- wurtzite ZnO (space group P63mc), Ru on Zn's site, charge +2, atom: O with 1 Ru at 1.89 Å and 3 Zn at 2.05 to 2.11 Å, 1.9 Å from the defect: HSE06 ΔSCF on r²SCAN geometries (remark: such values missed their lab check) O 1s XPS chemical shift relative to the defect-free host 1.72 eV
- gas-phase dissociative electron attachment e⁻ + BMe2(OEt) → BMe2 + OEt⁻: r²SCAN-D4//ωB97X-D3(BJ) (remark: not checked against measurements) thermodynamic threshold (T = 0 K) 3.95 eV
- aqueous conversion of [Cu(S2O3)(H2O)3]⁻ (roughly seesaw, singlet, ligand bound by 1 S) to [Cu(S2O3)(H2O)2]⁻ (T-shaped, singlet, ligand bound by 1 S), balanced by liquid water; ligand, in any protonation state: thiosulfate: PBE0-D3(BJ)/SMD//B3LYP-D4 with no outer waters (remark: not checked against measurements) ΔG⦵ at 25 °C -4.9 kJ mol⁻¹
- 1L-GeSe in the SnS-type phase, at -2% strain along the zigzag axis with the other axis held, uniform polarization reversal at fixed lattice: r²SCAN+rVV10 (remark: not checked against measurements; the gap closes away from the polar form, so it's sensitive to the k-mesh) ferroelectric switching barrier 408.26 meV per 4-atom cell